Formula; Case; Theory; Remark; Result
amorphous InGaZnO4 of low density (4.75 g/cm³); "O atom (bonded to 1 In, 1 Ga and 2 Zn; to 1 In, 1 Ga and 1 Zn without the defect; 3.66 Å from the defect) at interstitial H (charge -1; as a hydroxyl; nearest metals Zn at 2.5 Å, Zn at 2.5 Å, Zn at 3.2 Å, Ga at 3.6 Å and In at 3.6 Å)"; LAK on r2SCAN geometries; "such values missed their lab check; a learned potential made the glass; metals trap two of the electrons, and in HSE06 such forms are almost never as stable as charge +1; the sign means little, as η is near 1"; ¹⁷O quadrupolar coupling constant C_Q -3.84 MHz
amorphous In-Ga-Zn oxide (In:Ga:Zn = 1:3:2); "O atom (bonded to 1 In, 1 Ga and 1 Zn; 2.63 Å from the defect) at an O vacancy holding two H (charge +2; as one H on metal and a hydroxyl; the missing O was bonded to 1 In, 1 Ga and 2 Zn; nearest metals Ga at 1.7 Å, Zn at 2.1 Å, Zn at 2.3 Å, In at 2.8 Å and Ga at 3.5 Å)"; LAK on r2SCAN geometries; "such values missed their lab check; a learned potential made the glass"; ¹⁷O quadrupolar coupling constant C_Q 4.95 MHz
amorphous multicomponent oxide with In, Ga and Zn cations in a mole ratio of 1:2:1; "O atom (bonded to 2 In, 1 Ga and 1 Zn; to 1 In, 1 Ga and 1 Zn without the defect; 2.68 Å from the defect) at an O vacancy holding two H (charge 0; as two H on metals; the missing O was bonded to 3 In; nearest metals In at 2.1 Å, In at 2.1 Å, In at 2.1 Å, Ga at 3.2 Å and Zn at 3.7 Å)"; LAK on r2SCAN geometries; "such values missed their lab check; a learned potential made the glass"; ¹⁷O quadrupolar coupling constant C_Q -1.29 MHz
amorphous multicomponent oxide with In, Ga and Zn cations in a mole ratio of 3:1:2; "O atom (bonded to 2 In and 2 Zn; 2.57 Å from the defect) at an O vacancy holding one H (charge +1; as H on metal; the missing O was bonded to 3 In and 1 Zn; nearest metals Zn at 2.0 Å, In at 2.2 Å, In at 2.5 Å, In at 2.5 Å and In at 3.6 Å)"; DFT-r2SCAN; "such values missed their lab check; a learned potential made the glass"; "¹⁷O quadrupolar coupling constant C_Q -1.53 MHz; electric-field-gradient (EFG) asymmetry η 0.62"
amorphous multicomponent oxide with In, Ga and Zn cations in a mole ratio of 4:1:1; "O atom (bonded to 2 In, 1 Ga and 1 Zn; 3.68 Å from the defect) at an O vacancy holding one H (charge +1; as H on metal; the missing O was bonded to 4 In; nearest metals In at 2.0 Å, In at 2.3 Å, In at 2.6 Å, In at 2.6 Å and In at 3.5 Å)"; HSE06 on r2SCAN geometries; "such values missed their lab check; a learned potential made the glass"; ¹⁷O quadrupolar coupling constant C_Q -1.72 MHz
amorphous oxide of In and Zn in the atomic ratio 1:3; "O atom (bonded to 1 In and 3 Zn; 3.59 Å from the defect) at interstitial H (charge -1; as a hydroxyl; nearest metals Zn at 2.4 Å, Zn at 2.4 Å, In at 2.5 Å, In at 2.6 Å and Zn at 3.4 Å)"; LAK on r2SCAN geometries; "such values missed their lab check; a learned potential made the glass; it may ionize in a larger cell; metals trap two of the electrons, and in HSE06 such forms are almost never as stable as charge +1"; ¹⁷O quadrupolar coupling constant C_Q -2.77 MHz
amorphous multicomponent oxide with In, Ga and Zn cations in a mole ratio of 2:1:3; O atom (bonded to 1 In, 1 Ga and 1 Zn at 1.87 to 2.03 Å), defect-free, quenched sample 2; DFT-r2SCAN; "such values missed their lab check; a learned potential made the glass"; "¹⁷O quadrupolar coupling constant C_Q 5.21 MHz; electric-field-gradient (EFG) asymmetry η 0.55"
amorphous In-Ga oxide (In:Ga = 1:1); "O atom (bonded to 4 In; 2.99 Å from the defect) at an O vacancy holding one H (charge +1; as H on metal; the missing O was bonded to 3 In; nearest metals In at 2.0 Å, In at 2.1 Å, In at 2.5 Å, Ga at 3.2 Å and In at 3.5 Å)"; LAK on r2SCAN geometries; "such values missed their lab check; a learned potential made the glass"; ¹⁷O quadrupolar coupling constant C_Q 1.37 MHz
amorphous multicomponent oxide with In, Ga and Zn cations in a mole ratio of 1:3:6; "O atom (bonded to 1 In, 1 Ga and 1 Zn; 2.92 Å from the defect) at an O vacancy (charge 0; the missing O was bonded to 2 Ga and 2 Zn; nearest metals Ga at 1.4 Å, Ga at 1.6 Å, Zn at 2.1 Å, Zn at 2.5 Å and Zn at 3.3 Å)"; DFT-r2SCAN; "such values missed their lab check; a learned potential made the glass"; "¹⁷O quadrupolar coupling constant C_Q -4.92 MHz; electric-field-gradient (EFG) asymmetry η 0.87"
amorphous oxide of In and Ga in the atomic ratio 1:5; "O atom (bonded to 2 In and 2 Ga; 3.51 Å from the defect) at interstitial H (charge -1; as H on metal; nearest metals Ga at 1.7 Å, In at 2.0 Å, Ga at 3.1 Å, Ga at 3.2 Å and Ga at 3.2 Å)"; HSE06 on r2SCAN geometries; "such values missed their lab check; a learned potential made the glass; usually not the lowest form at this charge; includes a lasting rearrangement of the glass; the sign means little, as η is near 1"; ¹⁷O quadrupolar coupling constant C_Q 2.64 MHz
amorphous In-Ga-Zn oxide (In:Ga:Zn = 4:2:3); "O atom (bonded to 2 In and 1 Ga; 3.19 Å from the defect) at an O vacancy holding two H (charge 0; as two H on metals; the missing O was bonded to 2 In and 2 Ga; nearest metals Ga at 1.7 Å, Ga at 2.2 Å, In at 2.4 Å, In at 2.4 Å and Zn at 3.6 Å)"; DFT-r2SCAN; "such values missed their lab check; a learned potential made the glass"; "¹⁷O quadrupolar coupling constant C_Q 5.11 MHz; electric-field-gradient (EFG) asymmetry η 0.23"
amorphous multicomponent oxide with In, Ga and Zn cations in a mole ratio of 2:2:1; "O atom (bonded to 2 In and 1 Ga; 3.22 Å from the defect) at interstitial H (charge -1; as a hydroxyl; nearest metals Ga at 2.3 Å, In at 2.7 Å, Ga at 2.9 Å, In at 2.9 Å and Ga at 2.9 Å)"; HSE06 on r2SCAN geometries; "such values missed their lab check; a learned potential made the glass; metals trap two of the electrons, and in HSE06 such forms are almost never as stable as charge +1"; ¹⁷O quadrupolar coupling constant C_Q -2.86 MHz